Calculated properties

| Formula | Space group | Theory | Incompressibility [GPa] |
|---|---|---|---|
| CdZn₂SeTeS | #8 | DFT (PBEsol) | 57 |
| Y4ZrCu | P4/mmm | SevenNet-l3i5 (machine-learned potential) | 56 |
| Ta₂Nb₂Pt | #8 | DFT (PBEsol) | 219 |
| Li₄SrSb₂ | #166 | DFT (PBEsol) | 32 |
| Mg₄CdZnO₆ | #12 | SevenNet-0+D3(BJ) (machine-learned potential) | 151 |
| ZnC₄H₄S₄ | #5 | DFT (PBEsol) | 19 |
| Sr₂TiAlO₆ | #225 | PET-OMAD-S (machine-learned potential) | 166 |
| Ag₂CdSnS₃Se | #8 | HISS | 55 |